Simulation summary

Task: estimate the rev-vdW-DF2 result for S in place of one Al atom in the top plane of the Al/Ir-terminated IrAl(110) surface (S relaxes off the site) (remark: this method missed its lab check on pure metals).
Answer: substitution energy ΔE_sub (S reservoir: H2S gas minus H2, Al reservoir: solid Al) 1.26 eV and energy of segregation from the corresponding site 4.4 Å deep to this site (negative if favorable) -2.81 eV

Task: estimate the HSE06 on r2SCAN geometries result for an In atom (neighbours O at 2.05, 2.10, 2.14, 2.16 and 2.58 Å; nearest metal Zn at 3.07 Å; 2.85 Å from the defect) at an O vacancy holding two H (charge +1; as one H on metal and a hydroxyl; the missing O was bonded to 1 In, 1 Ga and 1 Zn; nearest metals Ga at 1.7 Å, Zn at 2.0 Å, Zn at 2.9 Å, In at 3.0 Å and In at 3.6 Å) in low-density amorphous InGaZnO4 (5.24 g/cm³) (remark: a learned potential made the glass).
Answer: atomic s spin population ρs in the PAW sphere 0.011 electrons, p-orbital spin population in the atom's PAW sphere 0.002 electrons and d-orbital spin population in the atom's PAW sphere 0.000 electrons

Q: What does HSE06 hybrid DFT give for an O vacancy near the interface of amorphous Al2O3 on amorphous SiO2 (2.1 Å into the amorphous Al2O3 from interface 1, at a site bonded to 3 Al) (remark: one site in one model; a metastable level; this method missed its lab check)?
A: The (+1/0) charge transition level above the a-Al2O3 VBM is 3.36 eV, the thermodynamic transition level (+1/0), energy below the conduction band minimum of amorphous Al2O3 is 2.08 eV, the (+1/0) charge transition level above the a-SiO2 VBM is 3.88 eV and the thermodynamic transition level (+1/0), energy below the conduction band minimum of amorphous SiO2 is 3.59 eV.

Task: estimate the RPBE ΔSCF on r2SCAN+rVV10 geometries result for a C atom (bonded to H, 2 C and Co, and to Mo of the surface) of intact adsorbed CoCp2 on bare Mo(110) (coverage 0.89 per nm²) (remark: not checked against measurements; partly dissociated, with a bond stretched by over 18%).
Answer: C 1s BE shift from C with 4 bonded H neighbors in CH4 vapor (WF of the adsorbate-free surface added) -1.88 eV

Task: estimate the ωB97M-V//ωB97X-D3(BJ) result for the gas-phase dissociation SH(OMe)⁻ → S(OMe)⁻ + H (remark: not checked against measurements).
Answer: E_diss at 0 K 1.80 eV

Q: What does r2SCAN meta-GGA give for monoclinic (P21/c) HfO2 (clamped to the polar phase's (011) plane at 0% biaxial strain, in its own lowest orientation) (remark: not checked against measurements)?
A: The energy referenced to the polar Pca21 film is 46.6 meV per formula unit.

Q: What does RPBE//rev-vdW-DF2 give for the reaction Co(Me-amd)2(g) → Co(s) + 2 CH3CN(g) + 2 HCN(g) + H2(g) + 2 CH4(g) (Me-amd: N,N'-dimethylacetamidinate) (remark: this method missed its lab check, putting depositions too far uphill)?
A: The reaction energy (electronic) is 1.13 eV, the free energy change of the reaction at 200 °C, 1 bar of each gas is -3.55 eV, the free energy change of the reaction at 300 °C, 1 bar of each gas is -4.39 eV and the free energy change of the reaction at 400 °C, 1 bar of each gas is -5.22 eV.

Task: estimate the DFT (PBEsol) result for a (001) superlattice of anatase TiO2 and GeO2 (2 and 2 cation planes in turn, stress-free, space group P21/m, the ideal anatase cell's axes a ≤ b) (remark: the same calculation in r2SCAN+rVV10 missed its lab check).
Answer: frequency of the soft mode polarized along a 282 cm^-1, soft-mode wavenumber along b 293 cm^-1, frequency of the c-polarised soft phonon 450 cm^-1, soft-mode fraction of the ionic dielectric tensor component ε_ion,aa 0.39, relative weight of the soft mode in the phonon part of the permittivity (E ∥ b) 0.56 and Δε_soft/ε_ion along c 0.98

Task: estimate the r2SCAN meta-GGA result for the fcc Cu(111) / 6 atomic planes of Ta-terminated anti-CdI2-type Ta2N(0001) / fcc Cu(111) junction (stack listed bottom to top, 13:9:13 surface unit cells, maximum strain 0.8%, twist between close-packed rows of successive crystals 14° then 14°, leads aligned) (remark: an idealized interface).
Answer: d between Ta2N and overlying copper 2.22 Å, minimum N–Cu separation across the Ta2N/upper Cu interface 3.49 Å and minimum Ta–Cu separation across the Ta2N/upper Cu interface 2.48 Å

Task: estimate the r2SCAN-D4//ωB97X-D3(BJ) result for AlCl(NCO) → Al(NCO) + Cl (gas phase) (remark: not checked against measurements).
Answer: 0 K bond dissociation energy 3.40 eV

Q: What does r2SCAN meta-GGA give for Pca2_1 HfO2:(Gd,Ge) with 12.5% Gd and 6.25% Ge on the cation sublattice and 3.12% charge-compensating V_O on the O sublattice (unstressed, disorder represented by a single Hf26Gd4Ge2O62 quasirandom cell) (remark: not checked against measurements)?
A: The orientationally averaged ε∞ is 4.55.

Task: estimate the DFT (PBEsol) result for Pb3Ba5 (I4/mcm) (at the r2SCAN equilibrium geometry) (remark: the structure isn't fully relaxed).
Answer: (ρ₀λ)_a, constant mean free path 82.9 ×10⁻¹⁶ Ω m², c-axis ρ₀λ figure of merit in the constant-mean-free-path approximation 211 ×10⁻¹⁶ Ω m² and ρλ product (constant mean free path, from the direction-averaged conductivity) 104 ×10⁻¹⁶ Ω m²

Task: estimate the r2SCAN+rVV10 result for AlN:In (33.3 cat%), layered hexagonal structure with the layers fixed flat (Al32In16N48 SQS supercell, one configuration, coherent with wurtzite (0001) at -1% biaxial strain).
Answer: cell volume per cation 22.58 Å^3, c/a ratio 1.577 and mean biaxial stress (tension positive) -28.2 GPa

Task: estimate the a collision-limit estimate on r2SCAN-D4//PBE0-D3(BJ) result for the gas-phase reaction ZnHF → ZnH + F (remark: not checked against measurements).
Answer: log10 of the upper limit to the high-pressure-limit rate constant (s⁻¹) at 200 °C -41.9, log10 of the upper limit to the high-pressure-limit rate constant (s⁻¹) at 300 °C -31.7 and log10 of the upper limit to the high-pressure-limit rate constant (s⁻¹) at 400 °C -24.5

Q: What does r2SCAN meta-GGA give for Ga_Zr at the (0001) I2 stacking fault in Zr (P63/mmc)?
A: The d_min(Ga–X) at the site nearest the fault plane, X = any neighboring atom is 3.106 Å, the Ga nearest-neighbour distance far from the fault plane is 3.093 Å and the V_rel (far from the fault) is -10.7 Å^3.

Task: estimate the HSE06 + Boltzmann transport with a constant mean free path result for Au4Zr (Pnma) (r2SCAN cell and atomic positions, with c > a > b) (remark: the same calculation in r2SCAN missed its lab check).
Answer: ordinary Hall coefficient R0 at 295 K in a weak field parallel to a (negative for electron-like carriers) -2.68 ×10⁻¹⁰ m³/C, low-field ordinary Hall constant at 295 K for a field applied along the b direction (positive if hole-like) -1.04 ×10⁻¹⁰ m³/C, ordinary Hall resistivity per unit field ρH/B at 295 K for weak B along c (negative for electron-like conduction) -0.699 ×10⁻¹⁰ m³/C and directional mean of the ordinary Hall coefficient for ωcτ ≪ 1 at 295 K (RH < 0 for electrons) -1.48 ×10⁻¹⁰ m³/C

Task: estimate the rev-vdW-DF2 result for PF3 overlayer on CoSi2(110) with both Co and Si exposed (periodic surface cell of 1.21 square nanometres).
Answer: eΦ at an adsorbate coverage of 3.3 per nm² 5.57 eV, average net Bader charge on each adsorbate at 3.3 nm^-2 -0.05 e, eΦ at an adsorbate coverage of 4.1 per nm² 5.54 eV, average net Bader charge on each adsorbate at 4.1 nm^-2 -0.06 e, eΦ at an adsorbate coverage of 4.9 per nm² 5.48 eV and average net Bader charge on each adsorbate at 4.9 nm^-2 -0.06 e

Task: estimate the RPA@PBEsol//r2SCAN+rVV10 result for the ZrCl4 adsorption complex on OH-covered amorphous SiO2, with 4.1 OH groups/nm² (coverage 0.69 × 10¹⁴ cm⁻², molecular state) (remark: not checked against measurements; distant slab atoms move, so it may depend on the cell's size; one small patch, and a learned potential made the glass; the surface is metastable, as it has a lower form).
Answer: electronic adsorption energy ΔE_ads, exothermic negative -1.05 eV

Q: What does r2SCAN meta-GGA give for near-interfacial V_O defect containing 2 added H atoms, a-Al2O3 on a-InGaZn4O7 (0.2 Å from interface 2 on the amorphous InGaZn4O7 side) (remark: one site in one model; the passivant doesn't stay bonded at the defect; includes a wider rearrangement of the stack; the same calculation in HSE06 missed its lab check)?
A: The (+4/+2) charge transition level above the a-InGaZn4O7 VBM is 1.24 eV.

Q: What does r2SCAN-D4//ωB97X-D3(BJ) give for the gas-phase dissociative electron attachment e⁻ + TaCl2(OMe) → TaCl(OMe)⁻ + Cl (remark: not checked against measurements; a ground state's spin is unsure)?
A: The thermochemical threshold at 0 K is 4.19 eV.

Task: estimate the LAK on r2SCAN geometries result for an O atom (bonded to 2 Ga and 1 Zn; 3.87 Å from the defect) at interstitial H (charge -1; as a hydroxyl; nearest metals In at 2.6 Å, Ga at 2.6 Å, In at 2.6 Å, Ga at 2.9 Å and Ga at 3.3 Å) in amorphous multicomponent oxide with In, Ga and Zn cations in a mole ratio of 1:2:1 (remark: such values missed their lab check; a learned potential made the glass; metals trap two of the electrons, and in HSE06 such forms are almost never as stable as charge +1; includes a lasting rearrangement of the glass; the sign means little, as η is near 1).
Answer: oxygen-17 quadrupolar coupling C_Q 3.71 MHz

Task: estimate the r2SCAN meta-GGA result for a Zn atom (bonded to 4 O; 2.52 Å from the defect) at interstitial H (charge -1; as a hydroxyl; nearest metals Zn at 2.5 Å, Zn at 2.6 Å, Zn at 2.6 Å, In at 2.9 Å and In at 2.9 Å) in amorphous multicomponent oxide with In, Ga and Zn cations in a mole ratio of 5:1:3 (remark: not checked against measurements; a learned potential made the glass; metals trap two of the electrons, and in HSE06 such forms are almost never as stable as charge +1; includes a lasting rearrangement of the glass; without the cell's charged background, about 0.2 eV higher per unit of positive charge; with the core hole its sign may differ).
Answer: initial-state Zn 1s core-level binding energy shift relative to the Zn average in the defect-free film 0.00 eV and initial-state zinc 1s core-electron binding energy minus that of the same atom without the defect -0.23 eV

Task: estimate the rev-vdW-DF2//r2SCAN+rVV10 result for the reaction B2H6(g) → BH3* + BH3(g) (dissociative adsorption) at the two atoms of one dimer (bare Ge and bare Ge) on otherwise H-covered Si(001)-2×1, with its top two layers of Ge (2.36 nm² simulation cell) (remark: r2SCAN+rVV10 missed its lab check on barriers; a lower path may exist; the products lie above the transition state; the saddle covers only part of the step).
Answer: surface reaction barrier from the adsorbed reactant, E_act 0.61 eV, apparent activation energy (TS relative to the separated reactants) 0.29 eV and overall kinetic barrier for reaction and desorption (largest cumulative climb between any state and a later one) 1.16 eV

Task: estimate the PBEsol on rescaled r2SCAN geometries result for a freestanding [100]-oriented nanowire, 1.68 nm in diameter, of Ir (Fm-3m) (60 atoms per period).
Answer: g(EF), electronic density of states per atom at the Fermi level 0.830 states/(eV atom)

Task: estimate the r2SCAN+rVV10//rev-vdW-DF2 result for the decomposition of surface-bound W((CH3)3CN)(N(CH3)2) to adsorbed W(N(CH3)2) and (CH3)3CN fragments on the tungsten (110) surface (remark: this method puts whole depositions too far uphill).
Answer: energy of reaction with all species adsorbed separately 0.09 eV

Q: What does r2SCAN on r2SCAN+rVV10 geometries give for a surface Al atom (bonded to 6 Ni and 3 Al, and to O of the adsorbate; level with the adsorbate-free surface's top heavy atom; one of 2 alike) beside reacted acetic acid (split into C2H3O (on Al and Ni) and OH (on Al and Ni)) on bare (110) face of NiAl (adsorption density 1.08 nm⁻²) (remark: other products may be lower)?
A: The Bader atomic charge q(Al) in the electronic ground state is 1.88 e, the atoms-in-molecules (AIM) charge on Al with the core vacancy present and its charge counted is 0.59 e and the spread of the Al 2p3/2 initial-state shifts across like atoms (highest minus lowest) is 0.11 eV.

Task: estimate the HSE06 on r2SCAN geometries result for a Ga atom (neighbours O at 1.82, 1.84 and 1.86 Å; nearest metal Ga at 3.04 Å; 1.7 Å from the defect) at an O vacancy (charge +1; the missing O was bonded to 3 Ga; nearest metals Ga at 1.7 Å, Ga at 1.8 Å, Ga at 1.9 Å, Zn at 3.5 Å and Zn at 3.5 Å) in amorphous multicomponent oxide with In, Ga and Zn cations in a mole ratio of 1:3:2 (remark: not checked against measurements; a learned potential made the glass; this method's Ga and In couplings were 30 to 70% too small in two measured radicals; the isotropic part lacks core polarization; this form is never the stable one in HSE06).
Answer: isotropic hyperfine parameter for ⁶⁹Ga 566 MHz, smallest-magnitude principal component of the ⁶⁹Ga HFC tensor 528 MHz, principal ⁶⁹Ga hyperfine coupling constant of intermediate magnitude 531 MHz and principal ⁶⁹Ga hyperfine coupling constant of largest magnitude 638 MHz

Task: estimate the r2SCAN-D4/SMD//B3LYP-D4 result for H3PO4-mediated Sn–O bond scission in the SnO2 model cluster Sn(OH)3-OSn(OH)3 in water (3 additional explicit waters, etchant concentration 1 mol L⁻¹, via initial coordination of the entering ligand to the metal, not the lowest route located) (remark: this method missed its lab check; the metal has fewer neighbors than in many solids, so may react far more easily than its film; the metal may hold too few waters; ωB97M-V's barriers on metals are below measured ones; forms with a further bridge, which can be much lower, were left out).
Answer: free energy of activation ΔG_act (25 °C, max. rise from reactants or any prior minimum) 41.6 kJ/mol

Q: What does HSE06 + Boltzmann transport with a constant mean free path give for Sc4Ru7Ge6 (Im-3m) (r2SCAN structure) (remark: the same calculation in r2SCAN missed its lab check; the mean Hall coefficient's sign depends on the scattering that is assumed)?
A: The ordinary RH at 295 K (low-field limit, negative if electron-like) is 2.52 ×10⁻¹⁰ m³/C.

Q: What does CCSD(T)//ωB97X-D3(BJ) give for the gas-phase dissociative electron attachment e⁻ + PCl2(OiPr) → PCl2⁻ + OiPr (remark: not checked against measurements)?
A: The thermochemical threshold at 0 K is 2.28 eV.

Task: estimate the r2SCAN meta-GGA result for B migration by the interstitial mechanism in zinc-blende AlAs (F-43m) (path: the lowest for long-range travel, charge +1) (remark: not checked against measurements).
Answer: diffusion barrier 0.34 eV

Q: What does r2SCAN+rVV10 give for the reaction [CH3O]* + Hf(NMe2)4 → NMe2* + [CH3O]Hf(NMe2)3 (Hf(NMe2)4 = tetrakis(dimethylamido)hafnium) at a full inhibitor layer of trimethoxy(propyl)silane (bound by Si(nPr)(OMe)3 → SiC5H13O2* + CH3O*; 1.3 per nm²) on bare C54 TiSi2(001) surface (1.57 nm² periodic slab model) (remark: not checked against measurements; a higher saddle may lie on the way; an unconfirmed saddle; the slab has a lower form)?
A: The apparent barrier (transition state vs. separated reactants) is 0.32 eV and the ETS − EIS, with the adsorbed state as initial state (IS) is 1.11 eV.